When 2L PtSe$_2$ (parallel, AbC AbC) (sites lettered from the bottom, anions in capitals) is calculated with rev-vdW-DF2 with spin-orbit coupling (remark: not checked against measurements), the valence band edge E$_v$ relative to the upper vacuum level (at fractional position 0.21 along the line from Γ to K) is -5.089 eV, the VBM weight on layer 1 from the bottom is 50 %, the VBM weight on layer 2 from the bottom is 50 %, the E$_{CBM}$ − E$_{vac}$(top) at 0.52 of the way from Γ to M is -4.807 eV, the contribution of layer 1 from the bottom to the conduction band minimum is 50 % and the contribution of layer 2 from the bottom to the conduction band minimum is 50 %. We ran rev-vdW-DF2 on bilayer 3R-WSe$_2$ with stacking sequence AbA-BcB from bottom to top (at -2% biaxial strain, sites lettered from the bottom, anions in capitals) (remark: not checked against measurements) and found that its valence band maximum with respect to the top-surface vacuum level is -5.245 eV and its CBM energy referenced to the top-surface vacuum level is -3.947 eV. We ran LDA on an AbC AcB-stacked antiparallel heterobilayer of PtSe$_2$ on HfS$_2$ (sites lettered from the bottom, anions in capitals, strained to a common lattice) (remark: not checked against measurements) and found that its valence band maximum with respect to the top-surface vacuum level is -5.772 eV and its CBM energy referenced to the top-surface vacuum level is -5.392 eV. When a 5-layer stack of WS2 in AbA CaC AbA CaC AcA stacking (sites lettered from the bottom, anions in capitals) is calculated with rev-vdW-DF2 with spin-orbit coupling (remark: not checked against measurements), the VBM at Γ relative to the vacuum level above is -5.324 eV, the VBM weight on layer 1 from the bottom is 6 %, the VBM weight on layer 2 from the bottom is 27 %, the VBM weight on layer 3 from the bottom is 42 %, the VBM weight on layer 4 from the bottom is 22 % and the VBM weight on layer 5 from the bottom is 4 %.